DFT results

PBE run on hexagonal Pd-Ni compound PdNi (11-20) surface [P-6m2, No. 187], 6.8 Å film finished: nearest-neighbor distance averaged over all atoms = 2.466 Å, z_max − z_min of the slab's atomic positions = 5.518 Å, smallest interatomic separation = 2.355 Å